DFT results

At the r2SCAN level, trigonal Al3IrMo (P-3m1) shows a crystallographic density D_x of 8.01 g/cc, an energy relative to competing phases of 88 meV/atom, a cohesive energy of 5.27 eV per atom and a DOS at the Fermi level of 0.25 per eV per atom.
At the r2SCAN+rVV10 level, orthorhombic CuP2PdV (Pmn21) shows a crystallographic density D_x of 6.92 g/cc, an energy relative to competing phases of 38 meV/atom, a cohesive energy of 4.66 eV per atom and a DOS at the Fermi level of 0.35 per eV per atom.
At the r2SCAN+rVV10 level, orthorhombic Pd2Se4Ta (Pnma) shows a crystallographic density D_x of 7.89 g/cc, an energy relative to competing phases of 33 meV/atom, a cohesive energy of 4.63 eV per atom and a DOS at the Fermi level of 0.08 per eV per atom.
According to r2SCAN, rhombohedral AlCr2N7V4 (R-3m) (ISPIN = 1) has a crystallographic density D_x of 6.16 g/cc, a cohesive energy of 5.51 eV per atom and a DOS at the Fermi level of 0.472 per eV per atom.